DFT results

| compound | system | functional | remark | result |
|---|---|---|---|---|
| hydroxylated (-111) surface of monoclinic ZrO₂, with 4.5 bridging OH groups per nm² | reaction C4H12NOSi* + H* → C4H13NOSi at a full inhibitor layer of bis(dimethylamino)dimethylsilane (bound by SiMe2(NMe2)2 + H* → SiC4H12N* + C2H7N; 2.3 per nm²), 1.33 nm² of surface per supercell | HSE06-D3(BJ)//r²SCAN+rVV10 | r2SCAN+rVV10 missed its lab check on layers' densities and losses | activation barrier 0.78 eV; heat of reaction at the DFT energy level (ΔE), to adsorbed products 0.78 eV; energy of reaction to the separated products 2.71 eV; energy required to desorb the gaseous product 1.92 eV |
| unsupported (11-20) nanosheet of 10 cation layers taken from the wurtzite polymorph of AlN (P6_3mc) | surface loading of 1 HCl for every 27 Å² of each face | LDA on r²SCAN+rVV10 geometries | not checked against measurements; sensitive to the arrangement of H | absolute electrostatic potential energy difference between the vacuum regions on either side of the slab 0.00 eV |
| wurtzite-structure AlN with 29.2% of its cation sites occupied by Sc | stress-free, Al₃₄Sc₁₄N₄₈ SQS supercell, one configuration | GGA-PBEsol | - | longitudinal wave velocity along the c axis at constant electric displacement 8.80 km s⁻¹ |
| amorphous Ga-Zn oxide (Ga:Zn = 1:2) | Ga atom (bonded to 4 O; 3.57 Å from the defect) at an O vacancy (charge 0; the missing O was bonded to 2 Ga and 2 Zn; nearest metals Ga at 1.6 Å, Ga at 1.7 Å, Zn at 2.6 Å, Zn at 2.8 Å and Zn at 3.3 Å) | r²SCAN | not checked against measurements; a learned potential made the glass; includes a lasting rearrangement of the glass; with the core hole its sign may differ | initial-state ΔBE(Ga 1s) vs. the Ga mean in the defect-free film 0.25 eV; change in the atom's initial-state Ga 1s binding energy on introducing the defect 0.19 eV |
| isolated neutral Ru–Cd atom pair | zero of energy at infinitely separated atoms, lowest electronic state obtained | scalar-relativistic PBE0 | not checked against measurements | E_int at R = 0.35 Å 8351.8 eV; E_int at R = 0.4 Å 5722.8 eV; E_int at R = 0.45 Å 4091.8 eV; E_int at R = 0.5 Å 3028.0 eV; E_int at R = 0.6 Å 1731.6 eV; E_int at R = 0.7 Å 998.6 eV |
| amorphous InGaZnO4 | O atom (bonded to 2 In and 1 Ga; 3.68 Å from the defect) at an O vacancy holding two H (charge +2; as one H on metal and a hydroxyl; the missing O was bonded to 2 In, 1 Ga and 1 Zn; nearest metals Ga at 2.0 Å, In at 2.2 Å, Zn at 2.5 Å, In at 2.5 Å and Zn at 3.2 Å) | r²SCAN | not checked against measurements; a learned potential made the glass; without the cell's charged background, about 0.2 eV higher per unit of positive charge; with the core hole its sign may differ | initial-state ΔBE(O 1s) vs. the O mean in the defect-free film -0.08 eV; change in the atom's initial-state O 1s binding energy on introducing the defect 0.08 eV |
| N_O defect in a-In-Ga-Zn-O with a cation ratio of In:Ga:Zn = 2:1:2 | O site originally coordinated by two Ga (1.82, 1.85 Å) and one Zn (1.98 Å), Fermi level at the CBM, referenced to ½N₂ and ½O₂ | r²SCAN | a learned potential made the glass; not checked against measurements, and a related check on crystals missed; one site in one model | energy required to form the defect in charge state +1 5.23 eV; energy required to form the defect in charge state -1 4.24 eV |
| Ti(OiPr)4 adsorbed on a free monolayer of h-BN | molecularly adsorbed at 0.74 per nm² | HSE06-D3//r²SCAN+rVV10 | not checked against measurements | E_ad (negative values indicate attraction to the surface) -0.97 eV |
| amorphous Si3N4 with 4.3 F and 4.3 NH per nm² | reaction MoF6 → MoF5* + F* (opening one of the surface's Si-N bonds), 1.16 nm² cell, gas at 10 Pa | transition-state theory on r²SCAN+rVV10 | this method missed its lab check on sticking probabilities; a higher saddle may lie on the way; its edge-sharing tetrahedra may be unusually reactive; no saddle was found; one patch of a glass that a learned potential made; the product can fall back, so it assumes a further step that takes 1 s; the slab has a lower form | base-10 logarithm of the per-site net rate in s⁻¹ at 150 °C, assuming no competing reactions 0.5; base-10 logarithm of the per-site net rate in s⁻¹ at 250 °C, assuming no competing reactions -2.0; base-10 logarithm of the per-site net rate in s⁻¹ at 350 °C, assuming no competing reactions -3.7; base-10 logarithm of the per-site net rate in s⁻¹ at 450 °C, assuming no competing reactions -4.9 |
| a-SiCN:H (21 at.% H, Si₄₆N₃₂C₂₆H₂₈) | one Ar atom | PBE0-D3(BJ) on r²SCAN+rVV10 geometries | not checked against measurements; the glass is a bond-switching model | median permeation barrier over 5 cells (highest point on the lowest-barrier path through the glass, relative to the free gas) 2.52 eV; median percolation barrier for diffusion through 5 glass cells, each measured from its deepest site 2.41 eV |
| dissociation step O₂(a) → 2 O(a) over Rh(111) with a Cp ligand density of 1.9 nm⁻² | slab area 1.57 × 10⁻¹⁴ cm² per cell | r²SCAN+rVV10//rev-vdW-DF2 | the same calculation in rev-vdW-DF2 missed its lab check on clean surfaces' barriers; any barrier to entering the layer is left out; the slab's lower magnetic state isn't used | E_TS relative to the gas-phase reactant -1.81 eV |
| the gas-phase dissociative ionization e⁻ + ZnMe(SH) → ZnMe⁺ + SH + 2 e⁻ | - | r²SCAN-D4//ωB97X-D3(BJ) | not checked against measurements | thermochemical threshold at 0 K 11.09 eV |
| gas-phase GeH₂Cl₂ fragmenting into GeH₂Cl and atomic chlorine | - | PBE0-D3(BJ)//ωB97X-D3(BJ) | not checked against measurements | bond dissociation energy at 0 K 4.04 eV |
| CH₃NCH₂O* + O* → CH₃NCHO* + OH* on Cu(111) | - | r²SCAN+rVV10//rev-vdW-DF2 | not checked against measurements | reaction energy for separately adsorbed reactants and products -1.24 eV |
| reaction MoH2Cp2* + H* → MoHCp2* + H2* on Si-terminated Mo3Si(110) | - | optB88-vdW//rev-vdW-DF2 | this method puts whole depositions too far uphill | reaction energy for separately adsorbed reactants and products -0.31 eV |
| HI adsorbed on O-precovered Mo(110) with 10.7 O atoms per nm² | slab area 1.12 × 10⁻¹⁴ cm² per cell | r²SCAN+rVV10//rev-vdW-DF2 | the same calculation in rev-vdW-DF2 missed its lab check on clean surfaces; an adsorbed state may be short-lived; the layer has a lower arrangement that the search missed | adsorption energy relative to that on the clean surface (positive = destabilized) 0.09 eV |
| TiN (100), bare | reaction [C2H5O]* + Mo(PhEt)2 → [C2H5O]Mo(PhEt)* + PhEt (Mo(PhEt)2 = bis(ethylbenzene)molybdenum) at a full inhibitor layer of ethanol (bound by EtOH → C2H5O* + ½ H2; 6.7 per nm²), 1.78 nm² of surface per supercell | optB88-vdW//r²SCAN+rVV10 | not checked against measurements; from a constrained structure, not a true saddle | apparent barrier (transition state vs. separated reactants) 2.68 eV |
| gas-phase elimination of an atomic fluorine anion from GeF(OH)₃⁻ to leave Ge(OH)₃ | - | ωB97M-V//ωB97X-D3(BJ) | not checked against measurements | dissociation energy at 0 K 2.48 eV |
| oxidation of the Ge–Ge bond in the germanium cluster model Ge(GeH₃)₃–GeH₃ by HO₂⁻ in aqueous solution | explicit solvation by 3 extra waters, 1 molar etchant, oxidation in more than one elementary step | r²SCAN-D4/SMD//B3LYP-D4 | this method missed its lab check; no saddle was found, so a constrained structure stands in for it | Gibbs energy at 25 °C of transition state 1 (Ge–O formation with Ge–Ge scission) with respect to the infinitely separated reactants 76.4 kJ/mol |
| amorphous SiO2 | reaction Si-O + HCl → Si-Cl + H-O of one molecule with one Si-O bond, at one 1.63 Å bond picked for a low transition state, with the attacked Si bonded to 4 O, and the leaving O to 2 Si at an angle of 122° to the bond, with the molecule beside it, before it reacts | r²SCAN+rVV10 | a learned potential made the glass | Si···O separation of the attacked centre and the leaving atom 1.63 Å; distance between the attacked Si and the Cl of the molecule 4.09 Å; r(Cl_mol···H_transferred) 1.29 Å; interatomic distance between the departing O and the migrating H 3.20 Å |
| anatase TiO₂ supercell of 16 formula units with 2 Ti replaced by Er and 1 O vacancy | lowest in energy of the arrangements tried, cell shape and volume relaxed, space group P1 | r²SCAN+rVV10 | not checked against measurements; the anatase cell is probably only metastable | effective number of neighbours coordinating titanium 5.6; maximum deviation of titanium from its ideal crystallographic position 0.35 Å; maximum deviation of oxygen from its ideal crystallographic position 0.54 Å |
| isolated neutral Cu–Os atom pair | lowest electronic state found, unrestricted calculation | scalar-relativistic r²SCAN | - | ⟨S^2⟩ at 0.35 Å separation 0.76; ⟨S^2⟩ at 0.4 Å separation 0.76; ⟨S^2⟩ at 0.45 Å separation 0.76; ⟨S^2⟩ at 0.5 Å separation 0.76; ⟨S^2⟩ at 0.6 Å separation 1.17; ⟨S^2⟩ at 0.7 Å separation 0.78 |
| F interstitial in amorphous Ga-Zn-O (Ga:Zn = 2:1) | fluoride site in the -1 state, F bound to 3 Zn (1.97, 2.03, 2.48 Å), E_F at the CB edge, vs. ½F₂ | HSE | a learned potential made the glass; not checked against measurements; one site in one model | energy required to form the defect in charge state -1 -3.65 eV |
| Ge(100)-(2×1), with one Cl on each dimer atom | etch step (*Ge)GeCl3 + *Ge-Cl → *Ge-*Ge + GeCl4(g), where the two that stay were already bonded before the step (GeCl4 leaving, with a neighbour's Cl; once the site has reacted with 2 Cl2), 1.28 nm² cell | r²SCAN+rVV10 | includes the strain of a crowded layer | ΔZPE of the barrier -0.03 eV; zero-point energy correction to the reaction energy, products separated -0.03 eV |